## interstitial Zn in p-OSG (SiCOH), CH3/Si = 2/3, q = +2, midgap Fermi level, mean over the most stable site in each supercell
r²SCAN+rVV10 on r²SCAN geometries results
remark: not checked against measurements; the glass is a bond-switching model
solution energy referenced to bulk Zn: 3.60 eV
incorporation energy relative to an isolated Zn atom: 1.92 eV

## wurtzite GaN in P63mc, vacancy of Ga next to interstitial F, in its lowest form at each charge
HSE results
remark: not checked against measurements
thermodynamic transition level ε(-1/-2) relative to the valence band maximum at a hydrostatic volumetric strain of -1.5%: 2.016 eV
thermodynamic transition level ε(-1/-2) relative to the valence band maximum at a hydrostatic volumetric strain of +1.5%: 1.981 eV
thermodynamic transition level ε(-1/-2) relative to the valence band maximum under -2% biaxial strain in the (001) plane: 2.038 eV
thermodynamic transition level ε(-1/-2) relative to the valence band maximum under +2% biaxial strain in the (001) plane: 1.799 eV
(-1/-2) charge transition level above the VBM at -1% strain under uniaxial stress along [100], most favorable defect orientation: 1.969 eV
(-1/-2) charge transition level above the VBM at +1% strain under uniaxial stress along [100], most favorable defect orientation: 1.968 eV